Task: estimate the PBE result for a neutral Ag-on-As antisite (4-fold site) in CeAgZnAs2 (P3m1) (30-atom cell).
Answer: mean outward shift of the defect site's first shell of neighbours 0.023 Å and largest shift of a host atom 0.156 Å

Q: What does LDA give for monoclinic ordered MgSe0.75Te0.25(010) surface (Cm, no. 8) (10.8 Å film)?
A: The ionization potential is 6.21 eV.

Q: What does PBE give for cubic NV (F-43m, no. 216)?
A: The formation energy is -0.92 eV per atom.
When NV (B1, Fm-3m) is measured, the formation enthalpy is -217.3 kJ/mol.

Task: estimate the PBE result for monoclinic CdF16HgMg6 (C2/m, no. 12) (remark: doubtful: the cell isn't fully relaxed).
Answer: hole mass (harmonic mean over directions) 5.577 m_e and energy of mixing from Mg3CdF8 and Mg3HgF8 in the P2/m structure 1.132 meV/atom

Task: estimate the MS2 result for the (001) surface of orthorhombic MnP (Pnma) (5.8 Å film).
Answer: work function 5.13 eV

Task: estimate the r2SCAN result for a Si-for-Ga substitution (Si(Ga)) (site 4 of 7) in triclinic As3Ga7PSb3 (P1, no. 1) (1 in 14) (remark: doubtful).
Answer: substitution energy 1.35 eV

Q: What does HSE06@PBE give for Lu2GeSiO7 (Cm)?
A: The theoretical band gap is 6.19 eV.

Q: What does r2SCAN give for a neutral N monovacancy (V(N)) (next to 2 Mo and 4 W) in orthorhombic ordered W0.5Mo0.5N (Pmm2, no. 25) (32-atom cell, from the pure elements) (remark: doubtful: it includes the strain energy of another functional's geometry)?
A: The formation energy is 0.20 eV.

Q: What does PBEsol give for a Ni-for-Co substitution (Ni(Co)) in tetragonal CoSi4W (P4/mmm, no. 123) (1 in 4)?
A: The density of states within about 0.4 eV of the Fermi level is 0.308 states/eV per atom.

Task: estimate the HSE06 result for a free-standing 2D crystal of BiSbTe3.
Answer: electron affinity 4.37 eV

Task: estimate the WC result for γ-AlTi.
Answer: density of states within about 0.2 eV of the Fermi level 0.922 states/eV per atom and mean Fermi velocity 3.626 10⁵ m/s

Task: estimate the MACE-MPA-0 (machine-learned potential) result for monoclinic Fe3Ni2 (C2/m, no. 12).
Answer: bulk modulus 168 GPa
As measured, Fe0.60Ni0.40 (alloy, Fm-3m) has a bulk modulus of 129 GPa (paramagnetic-state modulus).

Q: What does PBEsol give for a substitutional Mn atom (Mn(Co)) in cubic Co (Fm-3m, no. 225) (12.5% Mn) (remark: doubtful)?
A: The density of states within about 0.4 eV of the Fermi level is 1.323 states/eV per atom.

Q: What does PBE+D3(BJ) give for thortveitite-type In2O7Si2(110) surface (15.4 Å film)?
A: The electron affinity is 5.26 eV.

Q: What does r2SCAN give for a free-standing 2D crystal of trigonal ordered PtSe0.25S1.75 (P3m1, no. 156) (3 layers)?
A: The theoretical smallest direct gap is 0.955 eV.

Task: estimate the PBEsol result for a neutral H interstitial (H(i)) in tetragonal GeSiW (I4mm, no. 107) (27-atom cell).
Answer: largest shift of a host atom 0.151 Å

Q: What does LDA give for alpha-cristobalite-like CO2(100) surface (P41212, no. 92) (6.0 Å film)?
A: The ionization potential is 8.60 eV.

Task: estimate the RPBE result for the (11-20) surface of CaAl2Si2 (P-3m1) (4.2 Å film).
Answer: ionization potential 4.34 eV

Task: estimate the PBEsol result for trigonal ordered Ga0.5Al0.5As(11-20) surface (P3m1, no. 156) (6.0 Å film).
Answer: surface energy 0.71 J/m²

Task: estimate the r2SCAN+D3(BJ) result for orthorhombic ordered Ge0.5Si0.5O2(010) surface (Cmmm, no. 65) (9.2 Å film).
Answer: electron affinity 5.01 eV

Q: What does r2SCAN give for a Ge-for-As substitution (Ge(As)) (site 2 of 7) in monoclinic As7Ga2In6P (Pm, no. 6) (1 in 14)?
A: The substitution energy is 1.47 eV.

Q: What does PBEsol give for rhombohedral BiNi2SbY2(11-20) surface (R3m, no. 160) (6.7 Å film)?
A: The work function is 3.77 eV.

Q: What does PBEsol give for hexagonal Ag2Ba2BiP(11-20) surface (P-6m2, no. 187) (9.4 Å film)?
A: The mean distance to the nearest neighbour is 2.806 Å, the distance between the film's outermost nuclei is 7.909 Å and the shortest distance between two atoms is 2.504 Å.

Task: estimate the PBE result for a free-standing 2D crystal of Cr2GeSe6Si.
Answer: largest spin moment on one atom 2.863 μB